Simulation summary

crystal  space group  case  method  density of electronic states g(E) within roughly 0.4 eV on either side of the Fermi level [states/eV per atom]  spin polarisation near the Fermi level [%]  net spin magnetisation per cell [μB]  maximum spin magnetic moment on a single atom [μB]
Mo$_{2}$Ir$_{3}$Rh$_{3}$  #187  Fe substitutional on Ir (Fe$_\text{Ir}$), sublattice concentration 1/9  r²SCAN+rVV10  0.685  0.36  1.468  2.593